Simulation summary

| compound | space group | method | result |
|---|---|---|---|
| rhombohedral ThPa₂O₇ | R3̄m | HSE06 | theoretical direct gap Eg^dir 4.69 eV; theoretical E_gap with SO coupling 4.45 eV; theoretical Eg^dir (with SOC) 4.55 eV |
| C8H8F4I2N2 | P21/c | HSE06 | theoretical direct gap Eg^dir 4.90 eV; theoretical E_gap with SO coupling 4.66 eV; theoretical Eg^dir (with SOC) 4.67 eV |
| monoclinic KAgHfSeS₂ | P2₁/m | HSE06 | theoretical direct gap Eg^dir 1.25 eV; theoretical E_gap with SO coupling 1.20 eV; theoretical Eg^dir (with SOC) 1.24 eV |
| monoclinic SrGeV₂O₈ | C2/c | HSE06 | theoretical direct gap Eg^dir 4.96 eV; theoretical E_gap with SO coupling 4.73 eV |